Calculated properties

Calculations on one Ir atom inserted into a silicon-rich a-SiN:H network containing 13% hydrogen (charge +1, Fermi level at mid-gap, mean over cells' lowest sites) with DD-PBE0 on r2SCAN geometries (remark: not checked against measurements; the glass is a bond-switching model; the glass settled further in some cells) yield a solution energy (against a free Ir atom) of -5.93 eV. Calculations on V on Ta's site in TaN [P-62m] (the lowest of the inequivalent sites, rich limits set by the pure elements or spontaneous vacancies, ignoring other compounds) with optB86b-vdW on r2SCAN geometries (remark: not checked against measurements; may not be converged with the cell's size) yield a solution energy (Ta-rich, V from bulk V) of 0.41 eV and a solution energy (N-rich, V from bulk V) of -2.27 eV. Calculations on Au in an interstitial position in C1 Ta2 [P-3m1, no. 164] with RPBE on r2SCAN geometries (remark: not checked against measurements) yield a solution energy (against bulk Au) of 6.74 eV. Calculations on Ni_i in amorphous HfAl2O5 (charge 0, mean over cells' lowest sites) with DFT-r2SCAN (remark: not checked against measurements; a learned potential made the glass) yield a solution energy (against bulk Ni) of 1.89 eV and a solution energy (against a free Ni atom) of -2.70 eV. With PBEsol on r2SCAN geometries, we obtain for Ga on N's site in Ta4N5 [I4/m] (the lowest of the inequivalent sites) (remark: not checked against measurements) a solution energy (against bulk Ga and N2) of 4.73 eV. Calculations on Al-site Sn in Al3 Ru2 [I4/mmm, no. 139] (the lowest of the inequivalent sites, rich limits set by the pure elements or spontaneous vacancies, ignoring other compounds) with RPBE on r2SCAN geometries (remark: not checked against measurements) yield a solution energy (Ru-rich, Sn from bulk Sn) of 0.07 eV and a solution energy (Al-rich, Sn from bulk Sn) of 1.19 eV. Calculations on an extra tin atom in H-free silicon oxycarbide glass containing 9% C (charge +2, Fermi level at mid-gap, mean over cells' lowest sites) with DFT-r2SCAN (remark: not checked against measurements; the glass is a bond-switching model) yield a solution energy (against bulk Sn) of 2.29 eV and a solution energy (against a free Sn atom) of -0.84 eV. Calculations on boron trapped by the oxygen vacancy in Ir1 O2 [P4_2/mnm, no. 136] (B next to 3 O, host Ir displaced off the lattice sites, including the vacancy's formation, B taken from α-rhombohedral B, removed O referred to the pure element) with DFT-r2SCAN (remark: not checked against measurements) yield a solution energy (without zero-point energy) of 2.43 eV. Calculations on substitutional Li in Os [P6_3/mmc, no. 194] with PBEsol on r2SCAN geometries (remark: not checked against measurements) yield a solution energy (against bulk Li) of 1.40 eV. With r2SCAN+rVV10 on r2SCAN geometries, we obtain for Ru_i in amorphous La2Hf2O7 (charge +3, Fermi level at mid-gap, mean over cells' lowest sites) (remark: not checked against measurements; a learned potential made the glass; the glass settled further in some cells) a solution energy (against bulk Ru) of 3.14 eV and a solution energy (against a free Ru atom) of -3.53 eV. With DFT-r2SCAN, we obtain for Au_i in amorphous Zr41Si11N48 (relaxed from the largest voids, mean over sites) (remark: not checked against measurements; a learned potential made the glass) a solution energy (against bulk Au) of 0.42 eV. Calculations on Pt_i in amorphous Al2O3 (charge -1, Fermi level at mid-gap, mean over cells' lowest sites) with r2SCAN+rVV10 on r2SCAN geometries (remark: not checked against measurements; a learned potential made the glass) yield a solution energy (against bulk Pt) of 3.90 eV and a solution energy (against a free Pt atom) of -2.21 eV. Calculations on H in an interstitial position in Nb1 Si2 [P6_222, no. 180] (most stable site, H next to 2 Si and 2 Nb, H taken from H2 gas) with PBEsol on rescaled r2SCAN geometries (remark: not checked against measurements) yield a solution energy (without zero-point energy) of 0.58 eV and a solution energy (with zero-point energy from r2SCAN) of 0.65 eV. Calculations on P trapped at a vacancy of Ti in TiSi [Pnma] (P next to 2 Si and 6 Ti, one Si atom moved from its own site to a site of Ti, including the vacancy's formation, P taken from PH3 with release of H2, removed Ti referred to the pure element) with DFT-r2SCAN (remark: not checked against measurements) yield a solution energy (without zero-point energy) of 3.68 eV and a solution energy (with zero-point energy) of 3.49 eV. With r2SCAN+rVV10 on r2SCAN geometries, we obtain for Mo_i in amorphous SrTiO3 (charge +6, Fermi level at mid-gap, mean over cells' lowest sites) (remark: not checked against measurements; a learned potential made the glass) a solution energy (against bulk Mo) of -0.08 eV and a solution energy (against a free Mo atom) of -6.06 eV. With DFT-r2SCAN, we obtain for Li in an interstitial position in Pd2 Si1 [P-62m, no. 189] (remark: not checked against measurements) a solution energy (against bulk Li) of -0.35 eV.